r²SCAN gives Nb8Si [P-62m] a mean atomic volume of 17.7 Å³/atom.
r²SCAN predicts that Co8Tl3KS8 [P4/mmm] has a density of 6.12 g/cm3, an energy relative to competing phases of 45 meV/atom, a cohesion energy of 3.90 eV/atom and an electronic DOS g(EF) of 0.40 per eV per atom.
r2SCAN+rVV10 gives V6Si4O13F2 [P-1] a shear modulus of 35 GPa and an elastic modulus of 88 GPa.
r2SCAN+rVV10 gives BeGeW2Te6 [Cm] a calculated bandgap energy of 0.00 eV.
r²SCAN gives AlFeGe [P4/nmm] a max. atomic moment of 1.62 μ_B, a μ0M of 0.00 T, a magnitude of the spin polarisation of the Fermi-level density of states of 0.00 % and a FM stabilisation energy against the most favourable competing order of -48 meV per magnetic atom.
In the lab, ZrO2 (phase not stated) shows a density of 5.89 g/cm³ and a cohesive energy of 7.6 eV per atom. r2SCAN+rVV10 gives rutile-type ZrO2 a density of 5.34 g/cm3 and a cohesion energy of 7.62 eV/atom.
r²SCAN predicts that W2TiO6 [P21/c] has a formation energy per atom of -2.48 eV/atom.
GGA-PBEsol gives VTi3B4 [Pm] an incompressibility of 233 GPa.
r²SCAN gives the (100) surface of Li4Be3O5 [C2] an IP of 4.49 eV.
PBEsol+DMFT at 600 K with a fixed double counting gives Ni2Fe4Y3Ge6 [I4/mmm] (double counting: fixed, bands: pbesol, kelvin: 600) a spectral weight on magnetic ions normalised to the total at the poorer edge of the DMFT energy gap, assigned 0 if there is no gap or a broad band sets it of 0.00 %.
r2SCAN+U+rVV10 gives CuSiO3 [Amm2] a total magnetic moment per atom of 0.00 μB per atom.
r²SCAN predicts that Al6Ge [P21/m] has a mean atomic volume of 17.1 Å³/atom.